{"compound": "Sc₂O₂S", "space_group": "P6₃/mmc, No. 194", "method": "r²SCAN+D4", "crystal density [g/cc]": 3.82, "E_compound − E_competing phases [meV atom⁻¹]": -43}
{"compound": "BeGeAs₂(110) slab", "space_group": "I4̄2d, No. 122", "method": "r²SCAN+rVV10", "ionisation energy [eV]": 5.26}
{"compound": "CaPbTe2", "space_group": "R-3m", "method": "r²SCAN+rVV10", "crystal density [g/cc]": 6.23, "E_compound − E_competing phases [meV atom⁻¹]": 25, "cohesive energy (E_coh) [eV atom⁻¹]": 3.75}
{"compound": "rock-salt ZrO", "space_group": "Fm-3m", "method": "DFT-r2SCAN", "calculated E_g [eV]": 0.00}
{"compound": "Fe₂BeSi(100) slab", "space_group": "I4/mmm, No. 139", "system": "slab: large", "method": "learned potential, on a structure that it relaxed and DFT didn't", "N adsorption energy from a machine-learned potential (geometry optimized with that potential, not DFT) [eV]": -0.56, "O adsorption energy from a machine-learned potential (geometry optimized with that potential, not DFT) [eV]": -1.17, "ΔE_N* − ΔE_O* (ML potential, geometry relaxed by the same potential and not by DFT) [eV]": 0.608}
{"compound": "PtSe", "space_group": "P4₂/mmc, No. 131", "method": "r²SCAN+rVV10", "volume [Å³ per atom]": 21.4}
{"compound": "Zn3Bi4Sb2", "space_group": "P-1", "system": "(010) surface", "method": "r²SCAN+rVV10", "surface energy γ [J/m2]": 0.39}
{"compound": "dzharkenite (FeSe₂)", "method": "r²SCAN, under hydrostatic pressure", "bulk modulus from hydrostatic compression [GPa]": 124}